Computed values

formula & symmetry & theory & density of states within about 0.4 eV of the Fermi level [states/eV per atom] & spin polarisation near the Fermi level [%] & largest spin moment on one atom [μB] \\
\hline
MnCo4 & P-1 & r2SCAN meta-GGA & 0.757 & -56.78 & 3.196 \\